DFT results

Ba₂HfO₄ member of the Ruddlesden-Popper homologous series, (001)-oriented film under -2% biaxial strain, space group I4/mmm / r2SCAN+rVV10 (remark: not checked against measurements) / effective coordination number (ECoN) of Hf: 5.9 / maximum deviation of hafnium from its ideal crystallographic position: 0.00 Å / maximum deviation of oxygen from its ideal crystallographic position: 0.01 Å
La-doped polar orthorhombic (Pca2_1) ZrO₂ with La on 6.25% of cation sites, compensating vacancies on 1.56% and uncompensated vacancies on 3.12% of the O sites, no applied stress, one SQS realization with cell contents Zr₃₀La₂O₆₁ / r2SCAN+rVV10 / ρ: 6.022 g/cm3